Compound, Space group, System, Theory, Remark, γ (relative to bulk and molecular H2) [J/m2]
wurtzite Si0.5Ge0.5, P63mc, "(11-20) surface plane, 11.9 Å film, hydrogen-capped", PBEsol, doubtful: it includes the strain energy of another functional's geometry, 0.231
4H-Ge, -, "(0001) surface plane, 6.7 Å film, hydrogen-capped", PET-MAD-S 1.6 (machine-learned potential), -, 0.339